First-principles data

Within DFT-r2SCAN, intermetallic Pd$_5$Sn in Cmme is found to have an unscreened Drude plasma energy of 3.81 eV, a lowest of the three principal unscreened plasma energies of 3.70 eV, a Q$_{LSP}$ (−ε′/ε″) at 633 nm of 0.53, a fraction of incident sunlight absorbed by an opaque specimen of 33 %, a visible light transmission (VLT) through a 10 nm film of 25 % and a hyperbolic window width of 0.00 eV.